First-principles data

Compound  Symmetry  Theory  Remark  Mixing enthalpy with respect to Fm-3m Ba2GaVO6 and Fm-3m Sr2GaVO6 [meV per atom]
cubic BaGaO6SrV  F-43m  PBEsol+U  doubtful: it includes the strain energy of another functional's geometry  8.361